First-principles data

amorphous InGaZnO4, O atom (bonded to 2 In and 1 Ga; 2.80 Å from the defect) at interstitial H (charge -1; as H on metal; nearest metals Ga at 1.8 Å, In at 2.0 Å, Ga at 2.9 Å, In at 2.9 Å and In at 3.0 Å) | DFT-r2SCAN (remark: not checked against measurements; a learned potential made the glass; usually not the lowest form at this charge; without the cell's charged background, about 0.2 eV higher per unit of positive charge; with the core hole its sign may differ) | O 1s binding energy shift without final-state effects, relative to the O average in the defect-free film -0.32 eV | ΔE_B(O 1s, initial state) with respect to the same site in the defect-free cell -0.19 eV